Computed values

Task: estimate the PET-OMAD-S (machine-learned potential) result for ordered Si$_{0.25}$Ge$_{0.75}$O$_2$ (C2) (-2% uniaxial strain along [010]).
Answer: energy relative to the unstrained cell 0.694 meV/atom and uniaxial stress, positive in tension -0.728 GPa

Task: estimate the LAK result for a freestanding sheet of ordered SnS$_{0.5}$Te$_{0.5}$ (+4% biaxial strain in its plane).
Answer: energy relative to the unstrained cell 25.83 meV/atom and mean in-plane stress, positive in tension 1.836 N/m

Q: What does DFT (PBE) give for N7 Sc4 Y3 (Cm) (-2% biaxial strain in the (001) plane)?
A: The energy relative to the unstrained cell is 14.02 meV/atom and the mean in-plane stress, positive in tension is -8.669 GPa.

Q: What does MEAM (force field) give for Fe7 Mn1 (P2/m) (+2% biaxial strain in the (001) plane)?
A: The energy relative to the unstrained cell is 8.894 meV/atom and the mean in-plane stress, positive in tension is 5.866 GPa.

Q: What does HSEsol give for stannite-type copper zinc tin selenide (+1.5% biaxial strain in the (100) plane) (remark: doubtful: it includes the strain energy of another functional's geometry)?
A: The energy relative to the unstrained cell is 8.134 meV/atom.

Task: estimate the DFT (PBEsol) result for beta-quartz silicon dioxide (+0.75% uniaxial strain along [1-100]).
Answer: energy relative to the unstrained cell 0.297 meV/atom and uniaxial stress, positive in tension 0.948 GPa

Task: estimate the DFT (PBEsol) result for ordered W$_{0.75}$Mo$_{0.25}$O$_3$ (P4/mmm) (-2% uniaxial strain along [001]).
Answer: energy relative to the unstrained cell 11.87 meV/atom and uniaxial stress, positive in tension -13.83 GPa

Task: estimate the PET-OMat-S (machine-learned potential) result for hcp Zn (P63/mmc) (+2% uniaxial strain along [0001], other dimensions held).
Answer: energy relative to the unstrained cell 1.054 meV/atom and uniaxial stress, positive in tension 1.054 GPa

Q: What does SevenNet-0 (machine-learned potential) give for Al4 C4 Zr1 (P$\bar{3}$m1) (-2% uniaxial strain along [1-100])?
A: The energy relative to the unstrained cell is 3.685 meV/atom and the uniaxial stress, positive in tension is -4.898 GPa.

Q: What does WC give for S3 Se1 Te1 Zn5 (Imm2) (-1.5% biaxial strain in the (001) plane)?
A: The energy relative to the unstrained cell is 2.315 meV/atom and the mean in-plane stress, positive in tension is -1.207 GPa.

Task: estimate the DFT (PBE) result for O5 Sc2 Zn2 (P6$_3$/mmc) (-0.75% biaxial strain in the (11-20) plane).
Answer: energy relative to the unstrained cell 0.996 meV/atom and mean in-plane stress, positive in tension -1.570 GPa

Q: What does MACE-MPA-0 (machine-learned potential) give for rock-salt CaSe (Fm-3m) (+2.25% shear strain between [001] and [110])?
A: The energy relative to the unstrained cell is 1.189 meV/atom and the shear stress is 0.635 GPa.

Q: What does r2SCAN meta-GGA give for h-barium titanium oxide (+1% uniaxial strain along [1-100])?
A: The energy relative to the unstrained cell is 0.964 meV/atom and the uniaxial stress, positive in tension is 2.315 GPa.

Q: What does MACE-MPA-0 (machine-learned potential) give for In1 O6 Sr2 V1 (Fm$\bar{3}$m) (+1.5% shear strain between [110] and [001])?
A: The energy relative to the unstrained cell is 0.549 meV/atom and the shear stress is 0.899 GPa.

Q: What does MACE-MPA-0 (machine-learned potential) give for tetragonal strontium zirconium oxide (I4/mcm) (-3% uniaxial strain along [110])?
A: The energy relative to the unstrained cell is 9.528 meV/atom and the uniaxial stress, positive in tension is -7.161 GPa.

Q: What does DFT (PBE) give for Ga3 Lu1 O6 (Cm) (-1.2% biaxial strain in the (010) plane)?
A: The energy relative to the unstrained cell is 3.249 meV/atom and the mean in-plane stress, positive in tension is -3.383 GPa.

Q: What does PBEsol+D3 give for arsenic(III) telluride (As$_2$Te$_3$) (C2/m) (+0.8% uniaxial strain along [100])?
A: The energy relative to the unstrained cell is 0.314 meV/atom and the uniaxial stress, positive in tension is 0.406 GPa.

Q: What does PET-OMat-S (machine-learned potential) give for Co2Si-type dinickel germanide (-3% biaxial strain in the (100) plane, other dimensions held)?
A: The energy relative to the unstrained cell is 30.70 meV/atom and the mean in-plane stress, positive in tension is -14.97 GPa.

Q: What does EAM (force field) give for ordered W$_{0.5}$Mo$_{0.5}$Co$_3$ (P$\bar{6}$m2) (+2% uniaxial strain along [0001], other dimensions held)?
A: The energy relative to the unstrained cell is 4.562 meV/atom and the uniaxial stress, positive in tension is 5.769 GPa.

Q: What does PET-OMat-S (machine-learned potential) give for C2 Hf2 Si1 Zr1 (P3m1) (-3.6% biaxial strain in the (0001) plane)?
A: The energy relative to the unstrained cell is 45.06 meV/atom and the mean in-plane stress, positive in tension is -14.00 GPa.

Task: estimate the DFT (PBEsol) result for Ge5 Na1 (P$\bar{4}$2$_1$m) (+2% uniaxial strain along [110]) (remark: doubtful).
Answer: energy relative to the unstrained cell 3.206 meV/atom

Task: estimate the r²SCAN+rVV10 result for a sheet of WTe2 (-1.6% uniaxial strain in its plane, at right angles to a shortest lattice vector).
Answer: energy relative to the unstrained cell 2.889 meV/atom and uniaxial stress, positive in tension -1.587 N/m

Task: estimate the PBE+D3(BJ) result for In4S3Te3 (Cm) (-3% biaxial strain in the (100) plane, other dimensions held).
Answer: energy relative to the unstrained cell 17.00 meV/atom and mean in-plane stress, positive in tension -3.360 GPa

Q: What does DFT (PBEsol) give for Cd1 Mg6 O8 Zn1 (P4/mmm) (+2% uniaxial strain along [001])?
A: The energy relative to the unstrained cell is 2.351 meV/atom and the uniaxial stress, positive in tension is 3.849 GPa.

Q: What does PET-OMat-S+D3(BJ) (machine-learned potential) give for GaAl7As8 (P-4m2) (+3% biaxial strain in the (001) plane, other dimensions held)?
A: The energy relative to the unstrained cell is 19.56 meV/atom and the mean in-plane stress, positive in tension is 4.306 GPa.

Task: estimate the WC result for Rb2FBr (P4/mbm) (+1% uniaxial strain along [100]).
Answer: energy relative to the unstrained cell 0.237 meV/atom and uniaxial stress, positive in tension 0.262 GPa

Task: estimate the PET-OMAD-S (machine-learned potential) result for C7 Ge1 Si8 (Pm) (-1% biaxial strain in the (001) plane).
Answer: energy relative to the unstrained cell 3.139 meV/atom and mean in-plane stress, positive in tension -4.575 GPa

Q: What does r2SCAN meta-GGA give for ordered Mg$_{0.5}$Hg$_{0.5}$S (R3m) (+3% biaxial strain in the (0001) plane, other dimensions held)?
A: The energy relative to the unstrained cell is 17.50 meV/atom and the mean in-plane stress, positive in tension is 3.675 GPa.

Task: estimate the PET-OMat-S (machine-learned potential) result for As2 Na1 Sn2 (R$\bar{3}$m) (-0.5% biaxial strain in the (0001) plane).
Answer: energy relative to the unstrained cell 0.452 meV/atom and mean in-plane stress, positive in tension -0.564 GPa

Task: estimate the PET-OMat-S (machine-learned potential) result for tin monocarbide (SnC) (P6$_3$mc) (+3% uniaxial strain along [1-100]).
Answer: energy relative to the unstrained cell 10.10 meV/atom and uniaxial stress, positive in tension 6.582 GPa

Q: What does SCAN give for Al1 La1 O6 Sn1 Ti1 (F$\bar{4}$3m) (+2% uniaxial strain along [111])?
A: The energy relative to the unstrained cell is -19.75 meV/atom and the uniaxial stress, positive in tension is 1.840 GPa.

Q: What does MACE-MPA-0 (machine-learned potential) give for hexagonal diplatinum silicide (-1.5% uniaxial strain along [1-100])?
A: The energy relative to the unstrained cell is -0.155 meV/atom and the uniaxial stress, positive in tension is 0.194 GPa.